Computed values

compound	system	theory	Al–Si interatomic distance for the new bond in the product structure [Å]	C–Si interatomic distance for the new bond in the product structure [Å]
clean Si(100) p(2×2) with buckled dimers	reaction AlMe2Cl → AlMeCl* + Me* (dissociative adsorption), periodic cell with a 1.18 nm² cross section	r²SCAN+rVV10	2.42	1.89